Computed values

When tetragonal BeNaAsO4 (I-4) is calculated with DFT-r2SCAN, the minimum beryllium–oxygen bond distance d_min is 1.63 Å, the minimum arsenic–oxygen bond distance d_min is 1.69 Å and the minimum sodium–oxygen bond distance d_min is 2.33 Å.